DFT results

Compound  Symmetry  Case  Theory  Remark  Maximum host-atom displacement Δr_max [Å]
BaLa2S4  No. 63  neutral interstitial F atom, supercell size: 28 atoms  DFT-r2SCAN  -  0.433
YGa3  No. 12  neutral interstitial He atom, supercell size: 36 atoms  DFT-r2SCAN  -  0.211
RaCoTeO6  P312  neutral Ra interstitial, 27-atom cell  DFT-r2SCAN  -  0.539
Pb8S3Se3Te2  No. 6  neutral interstitial F atom, supercell size: 32 atoms  DFT-r2SCAN  doubtful: the cells may differ in a second way, such as a distortion that only some of them made, so their differences needn't come from the stated change  0.390